First-principles data

crystal & symmetry & system & theory & remark & result & experimental value \\
\hline
Mn$_3$Ge & No. 221 & Pt$_\text{Ge}$, 1 of 8 replaced & DFT (PBEsol) & - & substitution energy 0.06 eV & - \\
Pd3Cu & Pm-3m & (111) surface, 11.0 Å film & DFT (PBEsol) & - & density of states within about 0.2 eV of the Fermi level 1.104 states/eV per atom & - \\
Gd2S3-type yttrium oxide & - & (001)-oriented surface, thickness t = 19.2 Å & GW (G0W0 from PBE) & - & theoretical smallest direct gap 3.753 eV & bulk Y2O3 (Ia-3): band gap = 5.6 eV (approximate) \\
Ti$_5$RhPd$_4$ & No. 123 & - & HSE06 hybrid DFT & - & theoretical band gap 0.00 eV & - \\
MgWPt$_2$ & No. 123 & Pt$_\text{Mg}^{0}$, 32-atom supercell, referenced to the pure elements & PET-MAD-S 1.6 (machine-learned potential) & - & formation energy 0.35 eV & - \\
HfZrS$_2$Se$_2$ & No. 11 & Zr$_\text{Hf}^{0}$, 24-atom supercell, referenced to the pure elements & optB88-vdW & doubtful: it includes the strain energy of another functional's geometry & formation energy 0.13 eV & - \\
Pb$_2$CdSe$_2$Te & No. 164 & H$_\text{i}^{0}$, 24-atom supercell, referenced to the pure elements & HSE06 hybrid DFT & doubtful: it includes the strain energy of another functional's geometry & formation energy 1.65 eV & - \\
Ti$_2$CoNi$_2$Si$_{10}$ & No. 166 & V$_\text{Si}^{0}$ (next to 3 Ni, 6 Si and 1 Ti), calculated in a cell of 45 atoms & DFT (PBEsol) & - & density of states within about 0.4 eV of the Fermi level 0.356 states/eV per atom & - \\